Computed values

HSE06 hybrid DFT gives Zr2Ir2NiCuAl2 in P-4m2, No. 115 a bulk modulus B of 185 GPa.